First-principles data

GGA-PBEsol gives a 2D sheet of ordered Sb₂Se₂.₅S₀.₅ (remark: doubtful: the cell and its end members may not have kept one structure) an E_mix (reference: Sb₂S₃ and Sb₂Se₃ sheets of the same type) of -3.158 meV per atom.